Simulation summary

We ran DFT (r2SCAN) on Sr₂PdH₄ in Cmc2₁ and found that its calculated Eg is 1.72 eV.
We ran DFT (r2SCAN) on NaCaHoH6 in P-6 and found that its volume is 11.1 Å3/atom.